reaction Ru(acac)2(CO)2* → Ru(acac)2(CO)* + CO* on Ru(0001) precovered with 1.3 acac per nm², 1.59 nm² cell, acac: acetylacetonate
functional: harmonic transition-state theory on r2SCAN+rVV10//rev-vdW-DF2
remark: the same calculation in rev-vdW-DF2 missed its lab check on clean surfaces' barriers; may be too fast, as any rise to the separated fragments isn't counted
log10 of the forward rate constant in s⁻¹ (200 °C): 8.2
log10 of the forward rate constant in s⁻¹ (300 °C): 9.0
log10 of the forward rate constant in s⁻¹ (400 °C): 9.6

conversion of adsorbed CH2C(C)CH and adsorbed oxygen into adsorbed CHC(C)CH and adsorbed OH on Mo(111)
functional: harmonic transition-state theory on optB88-vdW//rev-vdW-DF2
remark: the same calculation in rev-vdW-DF2 missed its lab check on barriers
log10 of the forward rate constant in s⁻¹ (200 °C, per site at unit coverages): -2.7
log10 of the forward rate constant in s⁻¹ (300 °C, per site at unit coverages): 0.0
log10 of the forward rate constant in s⁻¹ (400 °C, per site at unit coverages): 2.0
log10 of the backward rate constant in s⁻¹ (300 °C, per site at unit coverages): 3.9

CH2CCH* → CH2C* + CH* on the Ni/Si-terminated NiSi(010) surface (b < a < c)
functional: harmonic transition-state theory on RPBE//rev-vdW-DF2
log10 of the forward rate constant in s⁻¹ (200 °C): -3.8
log10 of the forward rate constant in s⁻¹ (300 °C): -0.7
log10 of the forward rate constant in s⁻¹ (400 °C): 1.4
log10 of the backward rate constant in s⁻¹ (300 °C, per site at unit coverages): -1.1

CH3_ads → CH2_ads + H_ads step on the Ru/Si-terminated surface of CsCl-type RuSi(110)
functional: harmonic transition-state theory on optB88-vdW//rev-vdW-DF2
remark: the same calculation in rev-vdW-DF2 missed its lab check on barriers
log10 of the forward rate constant in s⁻¹ (200 °C): 4.4
log10 of the forward rate constant in s⁻¹ (300 °C): 5.6
log10 of the forward rate constant in s⁻¹ (400 °C): 6.5
log10 of the backward rate constant in s⁻¹ (300 °C, per site at unit coverages): 9.8